Simulation summary

Within HISS, a molecule of O$_{2}$ occupying an interstice in an amorphous oxide of In and Ga in the atomic ratio 1:5 (at a void-edge site hosting molecular O$_{2}$ (S = 1) at q = 0, neither O coordinated to a metal) (remark: a learned potential made the glass; not checked against measurements, and a related check on crystals missed; one site in one model) is found to have a transition level below conduction band (0/-2) of 1.44 eV, a transition level below conduction band (0/-1) of 1.83 eV and a transition level below conduction band (-1/-2) of 1.05 eV. a free-standing (111) film of 6 cation layers cut from monoclinic (P21/c) HfO2 (bare, doped with 2 Al for Hf and 1 O vacancy per 49 Å² cell, dopants in the outermost cation layer) was studied in LDA on r2SCAN+rVV10 geometries (remark: the same calculation in r2SCAN+rVV10 missed its lab check), where its segregation energy from the film's middle (negative if favorable) equals -0.854 eV per Al. the aqueous equilibrium [Pt(NH2OH)(H2O)3]²⁺ + NH2OH ⇌ [Pt(NH2OH)2(H2O)2]²⁺ + H2O (ligand, in any protonation state: hydroxylamine) was studied in r2SCAN-D4/SMD//B3LYP-D4 with 12 explicit outer waters (remark: the same calculation in ωB97M-V/SMD missed its lab check; the method's mean absolute error on like measurements is 2.9 log units), where its log10 of the binding constant at 25 °C equals 9.6. Within HSE, a native O atom near the interface of SiO$_{2}$ on Si(110) (0.7 Å into the amorphous SiO2 from interface 1, total charge +1, reaction: H in a bond of the channel → H on the interface's O) (remark: one path at one site in one model; not checked against measurements) is found to have a reverse barrier of 1.48 eV. Within LAK on r2SCAN geometries, a Ga atom (bonded to 4 O; 3.44 Å from the defect) at an O vacancy (charge 0; the missing O was bonded to 1 Ga and 2 Zn; nearest metals Zn at 1.4 Å, Ga at 1.7 Å, Zn at 1.9 Å, Ga at 3.1 Å and Ga at 3.4 Å) in amorphous Ga-Zn oxide (Ga:Zn = 1:1) (remark: such values missed their lab check; a learned potential made the glass) is found to have a quadrupole coupling C_Q of ⁷¹Ga of 9.1 MHz. An added O atom (bonded to 4 Ti at 2.01 to 2.31 Å; 0.3 Å into the electrode from the electrode's outer plane) at O on N's site (0.3 Å into the electrode from the electrode's outer plane) in a stack of TiN(001)/m-HfO$_{2}$(010)/TiN(001) stack with 7.5 extra O atoms per nm² was studied in r²SCAN (remark: one small model of the interface), where its Bader charge of O (ground state) equals -1.31 e. Boron substituting for silicon complexed with carbon substituting for silicon in beta-Si$_{3}$N$_{4}$ (total spin moment of 1 μB in the 0 charge state and 0 μB in the -1 charge state, with a metastable structure in the -1 charge state) was studied in DD-r2SCAN (remark: the pair isn't bound at some charges), where its transition level above valence band (0/-1) equals 2.28 eV and its transition level below conduction band (0/-1) equals 4.67 eV. An In atom (with a share of the trapped electrons; neighbours O at 2.13, 2.17, 2.22, 2.32 and 2.41 Å; nearest metal In at 2.89 Å; 2.69 Å from the defect) at interstitial H (charge -1; as a hydroxyl; nearest metals In at 2.6 Å, In at 2.7 Å, In at 2.7 Å, In at 2.7 Å and In at 2.7 Å) in amorphous In-Ga-Zn oxide (In:Ga:Zn = 4:1:1) was studied in LAK on r2SCAN geometries (remark: such values missed their lab check, which had only other elements; a learned potential made the glass; the structure isn't a minimum in HSE06; it may ionize in a larger cell; metals trap two of the electrons, and in HSE06 such forms are almost never as stable as charge +1), where its quadrupole coupling C_Q of ¹¹⁵In equals -154 MHz and its field-gradient asymmetry η equals 0.70. Technetium substituting for silicon in 4H-SiC (P6$_{3}$mc) (4H polytype, charge +1, spin 1, on the quasi-cubic site of Si, about C3v symmetry, nucleus: C with 4 Si at 1.89 to 1.92 Å, 3.08 Å from the atom with the most spin) was studied in HSE, where its principal ¹³C hyperfine value (smallest in size) equals 0.24 MHz, its principal ¹³C hyperfine value (middle in size) equals -1.62 MHz, its principal ¹³C hyperfine value (largest in size) equals -1.62 MHz and its core-polarization part of the isotropic ¹³C hyperfine coupling equals 0.30 MHz. the homogeneous gas reaction in which Ru(CH$_{3}$)$_{2}$Cl$_{2}$ and Al(CH$_{3}$)$_{3}$ swap ligands to yield Ru(CH$_{3}$)$_{3}$Cl and Al(CH$_{3}$)$_{2}$Cl was studied in PW6B95-D3(BJ)//ωB97X-D3(BJ) (remark: not checked against measurements), where its transition-state enthalpy at 298 K (relative to the separated reactants, triplet path, step 2 of 2) equals -89.7 kJ/mol. Within r2SCAN+rVV10, a wurtzite AlN(0001) capacitor with short-circuited Pt(111) electrodes (8 cation planes thick, fcc Pt strained to fit the film, abrupt single-domain model, with 1 N removed and 1 O added for each outermost cation at its top interface, polarized away from the top interface, at the interface that the polarization points away from) (remark: not checked against measurements; an electrode reconstructed) is found to have a distance from the film's outermost cations to the electrode's first plane of 3.07 Å, a buckling of the electrode's first plane of 0.27 Å, a Bader charge of the nearer half of the electrode of -2.35 e/nm², a mean Bader charge of the film's outermost O of -1.69 e and a greatest height of the film's O beyond its outermost cations of 0.27 Å. NH$_{4}$⁺-assisted cleavage by F⁻ of the Ge–Si bond in a GeH$_{3}$-SiH$_{3}$ cluster representing SiGe in water (3 extra explicit H2O, [preassociated etchant] = 1 M, direct route, no adduct) was studied in LC-ωPBE-D3(BJ)/SMD//B3LYP-D4 (remark: this method missed its lab check; rough, as its top isn't a saddle; ωB97M-V's barriers for Ge and SiGe are far above those from measured etch rates), where its Gibbs energy barrier at 25 °C (largest rise from the reactants or any minimum reached first) equals 181.0 kJ/mol and its log10 of the Eyring rate per bond in s⁻¹ (25 °C, 1 mol/L of preassociated etchant) equals -18.9. Within r2SCAN+rVV10//rev-vdW-DF2, AlCl3 adsorbed on the (111) face of Al3Sc terminated by both aluminum and scandium and already bearing 10.3 scandium adatoms per square nanometer (slab area 1.16 × 10⁻¹⁴ cm² per cell) (remark: the same calculation in rev-vdW-DF2 missed its lab check on clean surfaces; may include the slab's own magnetism; the program warned about an electronic state; an adsorbed state may be short-lived; it may split as it lands) is found to have an adsorption energy (negative if bound) of -4.34 eV and a change in adsorption energy from the clean surface (positive if weaker) of -2.49 eV. An O atom (neighbours Ga at 1.93 Å (which has 4 O), Zn at 1.97 Å (3 O), Zn at 1.99 Å (4 O), Zn at 2.05 Å (4 O); 2.57 Å from the defect) at an O vacancy holding one H (charge +1; as H on metal; the missing O was bonded to 2 In and 2 Zn; nearest metals Zn at 1.7 Å, In at 2.2 Å, In at 2.5 Å, Zn at 2.7 Å and Ga at 3.2 Å) in In-Ga-Zn oxide (amorphous, 1:1:2 metal atomic ratio) was studied in HSE06 on r2SCAN geometries (remark: such values missed their lab check; a learned potential made the glass), where its quadrupole coupling C_Q of ¹⁷O equals 2.77 MHz and its field-gradient asymmetry η equals 0.43. Within TASK on r2SCAN+rVV10 geometries, a polar orthorhombic Hf$_{0.5}$Zr$_{0.5}$O$_{2}$(111) thin film (space group Pca2_1) with platinum (111) top and bottom electrodes shorted together (6 cation planes thick, ordered alloy, fcc Pt strained to fit the film, abrupt single-domain model, polarization counted from cubic fluorite, with Al in place of all the outermost cations and 1/2 O removed for each outermost cation at its top interface) (remark: not checked against measurements; an electrode reconstructed) is found to have a difference between the polarities in the two interfaces' mean electron barrier (polarized up minus down) of 0.34 eV. SiH$_{2}$Cl$_{2}$* → SiHCl$_{2}$* + H* on O-precovered, Si-terminated Mo$_{3}$Si(110) (17.0 O/nm²) (1.35 nm² surface supercell) was studied in harmonic transition-state theory on optB88-vdW//rev-vdW-DF2 (remark: the same calculation in rev-vdW-DF2 missed its lab check on clean surfaces' barriers; the surface itself rearranges; the layer rearranges into a lower form than its reference; it may split as it lands; the layer has a lower arrangement that the search missed; the barrier may be too high, as the path starts above the reactants' lowest state; counts from the reactant's rearranged layer; the top may be too high, as its layer is in a higher form than the reactant's; the search may have missed a lower arrangement of the layer; may include a further rebuilding of the surface), where its log10 of the forward rate constant in s⁻¹ (200 °C) equals -56.6, its log10 of the forward rate constant in s⁻¹ (300 °C) equals -44.7 and its log10 of the forward rate constant in s⁻¹ (400 °C) equals -36.4.